DFT-HSE06 gives a neutral missing selenium atom (VSe) (site 2 of 3) in Ga4TeSe3 (P3m1) (32-atom cell) a theoretical largest energy gap near the Fermi level of 0.534 eV and a theoretical electronic gap between occupied and empty levels of 0.534 eV.
DFT-HSE06 predicts that neutral arsenic on the aluminum site (AsAl) in K4Na2Al2As3P (P1) (24-atom cell) has a theoretical largest energy gap near the Fermi level of 1.145 eV and a theoretical electronic gap between occupied and empty levels of 1.145 eV.
DFT-HSE06 gives W substituting for V (8-fold site) in LiV2O5 (Pnma) (1 in 8) a theoretical largest energy gap near the Fermi level of 0.734 eV, a theoretical electronic gap between occupied and empty levels of 0.574 eV, a net μ_spin per cell of 5 μB and a highest spin moment of any atom of 1.757 μB.
AM05 gives rock-salt LiH a theoretical largest energy gap near the Fermi level of 2.732 eV and a theoretical electronic gap between occupied and empty levels of 2.732 eV.